First-principles data

Task: estimate the DFT-PBEsol result for AlCu₂Pt (F4̄3m).
Answer: lowest optical phonon at the zone centre (negative if imaginary) 130.9 cm⁻¹